| Crystal | Symmetry | Case | Method | Result |
|---|---|---|---|---|
| Mo-Ru-Ni compound MoRu4Ni3 | Pmm2 | - | PET-OMat-S (machine-learned potential) | volume 13.0 Å³/atom |
| molybdenum iridium boride (Mo2Ir3B5) | Imm2 | neutral boron vacancy (VB) (site 1 of 3), 50-atom cell, from the pure elements | DFT-PBEsol | formation energy 1.58 eV |